{"compound": "α-cristobalite SiO₂(101) slab bearing 4.9 single silanols (≡Si-OH) per square nanometer of surface", "system": "band of the B-O stretch of O bonded to B and Si (one mode per cell) at the reacting site after the step O-SiMe3* + BCl3 → O-BCl2* + SiMe3Cl (earlier: SiMe3(NMe2) binds at O-H and loses NMe2 as HNMe2), cell area 1.6 nm²", "method": "r2SCAN+rVV10", "remark": "the product may have lower forms", "average interatomic distance in the bonds that stretch [angstrom]": 1.319, "Cartesian interatomic force constant along the bond [eV/Å²]": 37.9}
{"compound": "bare Cu(110) surface", "system": "band of the antisymmetric Si-C stretch of CH3 bonded to Si (mixed with the rock of CH3 bonded to Si; one mode per cell) at the reacting site after the step SiMe3(NMe2) → SiMe3* + NMe2*, cell area 1.1 nm²", "method": "r2SCAN+rVV10", "remark": "the product may have lower forms", "average interatomic distance in the bonds that stretch [angstrom]": 1.891, "Cartesian interatomic force constant along the bond [eV/Å²]": 12.6, "weight of the assigned motion in the band [%]": 50}
{"compound": "O/W(110) (2×1), 0.5 ML in threefold hollow sites", "system": "band of the symmetric W-N stretch of N bonded to two C and two W (mixed with the torsion of CH3 bonded to N; one mode per cell) at the reacting site after the step SiMe3(NMe2) → SiMe3* + NMe2*, cell area 1.1 nm²", "method": "r2SCAN+rVV10", "remark": "the product may have lower forms", "average interatomic distance in the bonds that stretch [angstrom]": 2.216, "Cartesian interatomic force constant along the bond [eV/Å²]": 4.8, "weight of the assigned motion in the band [%]": 25}
{"compound": "amorphous HfO₂ surface with 6.7 OH groups per nm²", "system": "band of the antisymmetric Hf-O stretch of O bonded to two Hf (one mode per cell) at the reacting site after the step O-HfCl3* + H2O → O-HfCl2(OH)* + HCl (earlier: HfCl4 binds at O-H and loses Cl as HCl), cell area 1.2 nm²", "method": "rev-vdW-DF2", "remark": "one small patch, and a learned potential made the glass; the product may have lower forms", "average interatomic distance in the bonds that stretch [angstrom]": 1.915}
{"compound": "2×1-reconstructed (100) face of silicon with one hydrogen atom chemisorbed on every dimer atom", "system": "band of the Si-H stretch of SiH bonded to three Si (the higher in wavenumber of 2 such; one mode per cell) at the reacting site after the step Si-H* + Hf(MeCp)2Me(OMe) → Si-Hf(MeCp)2(OMe)* + CH4, cell area 1.2 nm²", "method": "r2SCAN+rVV10", "remark": "the product may have lower forms", "average interatomic distance in the bonds that stretch [angstrom]": 1.485, "Cartesian interatomic force constant along the bond [eV/Å²]": 16.5}
{"compound": "bare Mo(110)", "system": "band of the C-H stretch of CH3 bonded to three Mo (the 2nd highest in wavenumber of 3 such; one mode per cell) at the reacting site after the step InMe3 → InMe2* + Me*, 1.1 nm² cell", "method": "rev-vdW-DF2", "remark": "the product may have lower forms", "average interatomic distance in the bonds that stretch [angstrom]": 1.130}
{"compound": "bare Ru(0001) surface", "system": "band of the Si-C stretch of CH3 bonded to Si (one mode per cell) at the reacting site before the step Cl* + SiMe3* → SiMe3Cl (earlier: SiMe3Cl dissociates at its bond to Cl), cell area 1.0 nm²", "method": "rev-vdW-DF2", "average interatomic distance in the bonds that stretch [angstrom]": 1.900}
{"compound": "bare GaN(10-10)", "system": "band of the antisymmetric N-C stretch of CH3 bonded to N (mixed with the rock of CH3 bonded to N; the lower in wavenumber of 2 such; 3 modes per cell) at the reacting site after the step Hf(NMe2)4 → Hf(NMe2)3* + NMe2*, 1.0 nm² cell", "method": "rev-vdW-DF2", "remark": "the product may have lower forms", "average interatomic distance in the bonds that stretch [angstrom]": 1.476}